With r2SCAN, we obtain for Sr<sub>3</sub>YIrO<sub>6</sub> (space group R-3c) an electron polaron coupling constant α of 3.60, a stabilisation energy of the electron polaron of 185 meV, a hole–LO-phonon Fröhlich coupling α<sub>h</sub> of 4.90, a hole-polaron binding energy E<sub>b</sub> of 265 meV and an average ħω_LO of 50 meV.